First-principles data

crystal & symmetry & system & theory & remark & result \\
\hline
FeNiPdPt & Pmm2, orthorhombic & (001)-plane biaxial strain: +1.2% & MACE-MPA-0 (machine-learned potential) & - & strain-induced change in total energy 3.002 meV per atom; ⟨σ∥⟩ (tension positive) 2.832 GPa \\
Ba2O9SrTi3 & P3m1, trigonal & uniaxially strained by -1% along [1-100] & rigid-ion Morse (force field) & doubtful & strain-induced change in total energy 0.961 meV per atom; uniaxial stress (tension positive) -2.408 GPa \\
CGe5Si2 & P3m1, trigonal & uniaxially strained by +1.5% along [11-20] & DFT-LDA & - & strain-induced change in total energy 1.799 meV per atom; uniaxial stress (tension positive) 2.131 GPa \\
O6Sr2WZn & P21/c, monoclinic & (001)-plane biaxial strain: +2% & MACE-MPA-0 (machine-learned potential) & - & strain-induced change in total energy 4.582 meV per atom; ⟨σ∥⟩ (tension positive) 2.671 GPa \\
O8SiSnZn4 & F-43m, cubic & strained +1.2% in shear between [110] and [001] & rigid-ion Morse (force field) & - & strain-induced change in total energy 0.387 meV per atom; shear stress component 0.982 GPa \\
SrCaSTe & R3m & -1% uniaxial strain along [0001] & MACE-MPA-0 (machine-learned potential) & - & strain-induced change in total energy 0.486 meV per atom; uniaxial stress (tension positive) -0.516 GPa \\
baddeleyite-type NOTa & - & (001)-plane biaxial strain: -1.5% & PET-MAD-S 1.6 (machine-learned potential) & - & strain-induced change in total energy 8.952 meV per atom; ⟨σ∥⟩ (tension positive) -9.047 GPa \\
LaScTa2O8 & Cm & +2% biaxial strain in the (001) plane & MACE-MPA-0 (machine-learned potential) & - & strain-induced change in total energy 7.763 meV per atom; ⟨σ∥⟩ (tension positive) 4.390 GPa \\
W2SSe3 & P3m1 & +1.5% biaxial strain in the (0001) plane, other dimensions held & PET-MAD-S 1.6+D3(BJ) (machine-learned potential) & - & strain-induced change in total energy 7.098 meV per atom; ⟨σ∥⟩ (tension positive) 3.667 GPa \\
AlC2CuO6 & R-3, rhombohedral & (0001)-plane biaxial strain: -1.5% & r2SCAN meta-GGA & - & strain-induced change in total energy 3.896 meV per atom; ⟨σ∥⟩ (tension positive) -4.626 GPa \\
Na2NiO2 & Immm, orthorhombic & under uniaxial strain of +3% in the [100] direction, other dimensions fixed & DFT-LDA & - & strain-induced change in total energy 8.351 meV per atom; uniaxial stress (tension positive) 7.469 GPa \\
AuCuIn4Sn4 & C2, monoclinic & (001)-plane biaxial strain: +0.75% & PET-OMat-S (machine-learned potential) & - & strain-induced change in total energy 0.623 meV per atom; ⟨σ∥⟩ (tension positive) 0.514 GPa \\
B2 CoFe & - & uniaxially strained by +2.4% along [001] & SevenNet-l3i5 (machine-learned potential) & - & strain-induced change in total energy 0.113 meV per atom; uniaxial stress (tension positive) 0.006 GPa \\
Mg14SbSn & Amm2, orthorhombic & (001)-plane biaxial strain: +2.4% & DFT (PBEsol) & doubtful & strain-induced change in total energy 5.822 meV per atom \\
WZ InP & - & (0001)-plane biaxial strain: -2% & Vashishta (force field) & - & strain-induced change in total energy 7.832 meV per atom; ⟨σ∥⟩ (tension positive) -2.501 GPa \\
C4Nb3Ta & Pmmm, orthorhombic & uniaxially strained by -1.5% along [001] & r2SCAN meta-GGA & doubtful & strain-induced change in total energy 3.738 meV per atom \\
ZrTi3Mo4Si8 & C2 & -0.75% uniaxial strain along [100] & MACE-MPA-0 (machine-learned potential) & doubtful: it relaxed to a cell whose proportions differ from the given one's by over 8% & strain-induced change in total energy 0.195 meV per atom; uniaxial stress (tension positive) -0.507 GPa \\
Al3Ni2 & R-3m & +1% uniaxial strain along [0001] & EAM (force field) & - & strain-induced change in total energy 0.705 meV per atom; uniaxial stress (tension positive) 1.639 GPa \\
CoPd & C2/m, monoclinic & (100)-plane biaxial strain: +1% & MEAM (force field) & - & strain-induced change in total energy 4.062 meV per atom; ⟨σ∥⟩ (tension positive) 4.881 GPa \\
tetragonal O3SrTi & I4/mcm, tetragonal & uniaxially strained by -1% along [001] & rigid-ion Morse (force field) & doubtful & strain-induced change in total energy 0.679 meV per atom; uniaxial stress (tension positive) -1.811 GPa \\
TaIrS4 & Pmn21 & -0.8% biaxial strain in the (001) plane & PET-MAD-S 1.6+D3(BJ) (machine-learned potential) & - & strain-induced change in total energy 0.953 meV per atom; ⟨σ∥⟩ (tension positive) -0.792 GPa \\
Zn3STe2 & Cm & +3% biaxial strain in the (010) plane, other dimensions held & PET-OMat-S (machine-learned potential) & - & strain-induced change in total energy 15.82 meV per atom; ⟨σ∥⟩ (tension positive) 3.018 GPa \\
CuInSe2 & Pmn21, orthorhombic & (010)-plane biaxial strain: -2% & DFT (PBE) & - & strain-induced change in total energy 6.033 meV per atom; ⟨σ∥⟩ (tension positive) -1.835 GPa \\
C5Ge3Si5Sn3 & R3m, rhombohedral & (0001)-plane biaxial strain: +3% & PET-OMat-S (machine-learned potential) & - & strain-induced change in total energy 18.04 meV per atom; ⟨σ∥⟩ (tension positive) 5.665 GPa \\
SnGeO4 & Cmmm & +1.5% biaxial strain in the (001) plane, other dimensions held & DFT (PBEsol) & - & strain-induced change in total energy 5.709 meV per atom; ⟨σ∥⟩ (tension positive) 5.921 GPa \\
AlB5P6 & Cm & +0.8% uniaxial strain along [100] & PET-OMat-S (machine-learned potential) & - & strain-induced change in total energy 0.661 meV per atom; uniaxial stress (tension positive) 2.039 GPa \\
LaLuO3 & P3m1, trigonal & (0001)-plane biaxial strain: +0.75% & DFT (PBEsol) & - & strain-induced change in total energy 1.247 meV per atom; ⟨σ∥⟩ (tension positive) 2.033 GPa \\
CoCuNb2Sn2 & P3m1, trigonal & uniaxially strained by +3% along [1-100] & PET-OMat-S (machine-learned potential) & - & strain-induced change in total energy 5.662 meV per atom; uniaxial stress (tension positive) 3.310 GPa \\
AlGa3O6 & Cm, monoclinic & uniaxially strained by -1% along [001] & GFN1-xTB (tight binding) & - & strain-induced change in total energy 0.630 meV per atom; uniaxial stress (tension positive) -1.827 GPa \\
Sr2PtTeO6 & I4/m & -0.75% biaxial strain in the (100) plane & SevenNet-l3i5 (machine-learned potential) & - & strain-induced change in total energy 0.948 meV per atom; ⟨σ∥⟩ (tension positive) -1.454 GPa \\
zinc-blende GeSi & - & (110)-plane biaxial strain: +1.2% & SCAN & - & strain-induced change in total energy 3.710 meV per atom; ⟨σ∥⟩ (tension positive) 2.324 GPa \\
Ba2F6OTi & Cc, monoclinic & uniaxially strained by -3% along [010] & DFT (PBEsol) & - & strain-induced change in total energy 2.699 meV per atom; uniaxial stress (tension positive) -1.873 GPa \\